Calculated properties

[r²SCAN+U] ZnFeGaO4 (space group Imma), at 600 K: median mean free path of heat carriers = 70 nm, median v_g of heat-carrying phonons = 3.6 km s⁻¹, κ-weighted median phonon relaxation time = 13 ps
[r2SCAN] ZrAl3-type Pd3In (space group I4/mmm), at 300 K: median mean free path of heat carriers = 6.9 nm, median v_g of heat-carrying phonons = 2.0 km s⁻¹, κ-weighted median phonon relaxation time = 3.2 ps
[r²SCAN+rVV10] 4H-SnSe2 (space group P63mc), at 300 K: median mean free path of heat carriers = 33 nm, median v_g of heat-carrying phonons = 2.2 km s⁻¹, κ-weighted median phonon relaxation time = 10 ps
[r²SCAN+rVV10] HgZnSe2 (space group Pna21), at 300 K: median mean free path of heat carriers = 13 nm, median v_g of heat-carrying phonons = 1.4 km s⁻¹, κ-weighted median phonon relaxation time = 8.1 ps
[r²SCAN+U] Zn2Fe3RhO8 (space group R-3m), at 600 K: median mean free path of heat carriers = 73 nm, median v_g of heat-carrying phonons = 3.3 km s⁻¹, κ-weighted median phonon relaxation time = 16 ps
[r2SCAN] Sr2InTaO6 (space group P21/c), at 300 K: median mean free path of heat carriers = 26 nm, median v_g of heat-carrying phonons = 2.8 km s⁻¹, κ-weighted median phonon relaxation time = 8.3 ps
[r²SCAN+rVV10] Mg3Te2Se (space group Cc), at 300 K: median mean free path of heat carriers = 120 nm, median v_g of heat-carrying phonons = 2.1 km s⁻¹, κ-weighted median phonon relaxation time = 56 ps
[r2SCAN] Sr2Bi2O5 (space group P21/c), at 300 K: median mean free path of heat carriers = 12 nm, median v_g of heat-carrying phonons = 1.9 km s⁻¹, κ-weighted median phonon relaxation time = 5.7 ps
[r²SCAN+rVV10] Y4Te2SeS4 (space group C2/m), at 600 K: median mean free path of heat carriers = 11 nm, median v_g of heat-carrying phonons = 2.3 km s⁻¹, κ-weighted median phonon relaxation time = 4.7 ps
[r2SCAN] Ca2MgBiN (space group P4/mmm), at 300 K: median mean free path of heat carriers = 13 nm, median v_g of heat-carrying phonons = 2.5 km s⁻¹, κ-weighted median phonon relaxation time = 7.6 ps
[r²SCAN+rVV10] AgIn5Te8 (space group P-42m), at 300 K: median mean free path of heat carriers = 32 nm, median v_g of heat-carrying phonons = 1.2 km s⁻¹, κ-weighted median phonon relaxation time = 24 ps
[r2SCAN] Cu2Cr3GeS8 (space group R-3m), at 600 K: median mean free path of heat carriers = 92 nm, median v_g of heat-carrying phonons = 3.1 km s⁻¹, κ-weighted median phonon relaxation time = 21 ps
[r2SCAN] NZP-type NaZr2(AsO4)3, at 300 K: median mean free path of heat carriers = 5.5 nm, median v_g of heat-carrying phonons = 2.7 km s⁻¹, κ-weighted median phonon relaxation time = 2.5 ps
[r²SCAN+U] ZnFe2F6 (space group P42/mnm), at 300 K: median mean free path of heat carriers = 17 nm, median v_g of heat-carrying phonons = 2.7 km s⁻¹, κ-weighted median phonon relaxation time = 5.3 ps
[r2SCAN] M'-type DyTaO4, at 300 K: median mean free path of heat carriers = 30 nm, median v_g of heat-carrying phonons = 2.7 km s⁻¹, κ-weighted median phonon relaxation time = 10 ps
[r2SCAN] Sr4HfZr3O12 (space group P-1), at 300 K: median mean free path of heat carriers = 30 nm, median v_g of heat-carrying phonons = 3.1 km s⁻¹, κ-weighted median phonon relaxation time = 8.5 ps